DFT results

According to PBEsol, CaAl2ZrO6 (space group P4/mmm) (on the lattice of SrAl2ZrO6) has a calculated direct band gap of 2.352 eV.